DFT results

r2SCAN+rVV10 predicts that ordered In0.75Al0.25P(210) (space group P-43m, no. 215) has a γ_surf of 1.17 J/m². band alignment (HSE06, as a correction to r2SCAN+rVV10) predicts that CuCdGaS3(010) (space group Cm, no. 8) (atoms: as cut, against: water) has a HER driving force of conduction-band electrons at pH 7 from HSE06 of 0.47 eV, a VBM offset below the O₂/H₂O redox level at pH 7 (HSE06) of -0.24 eV and a min(HER margin, OER margin) at pH = 7 from HSE06 of -0.24 eV. r2SCAN+rVV10 gives the (010) surface of Ta3Al (space group Cmcm) a work function φ of 4.86 eV. PBE0 predicts that K8Li8Pb7AlF48 (space group C2, no. 5) has a theoretical bandgap of 3.87 eV. r2SCAN+rVV10 predicts that Ba8Bi4O17 (space group Cm) has a net magnetic moment μ of 0.00 μ_B/atom. r²SCAN gives ordered ZnSe0.875S0.125(110) (space group F-43m, no. 216) (remark: on the Zn4Se3S side of (110), next to S and Zn) a r2SCAN E_act for H2_ads dissociation of 1.30 eV, a r2SCAN E_act for surface dissociation of H2 (gas-phase initial state) of 1.241 eV, a dissociative chemisorption energy of H2 with fragments on neighbouring sites at the r²SCAN level of 0.96 eV and a DFT-r2SCAN transition-state energy for bond cleavage in H2 of 1.24 eV. r²SCAN gives the (110) surface of SrAuSn3 (space group I4mm) a γ_surf of 0.49 J/m². r2SCAN+U gives CaLaCrTiO6 (space group Pc, no. 7) a formation energy per atom of -3.33 eV atom⁻¹.